Calculated properties

At the HSE level, O interstitial near the amorphous ZrO2/amorphous Al2O3 interface (at a depth of 2.6 Å in amorphous Al2O3 from interface 2, bonded to 2 Al + 1 O for q = +2 and to 3 Al for q = -2) (remark: one site in one model; shallow levels aren't counted; the defect moves or rebonds away from this site; its depth differs with its charge) shows a stable charge state at the VBM of amorphous ZrO2 of 2 e and a defect charge state with the Fermi level at the conduction band edge of amorphous ZrO2 of -2 e.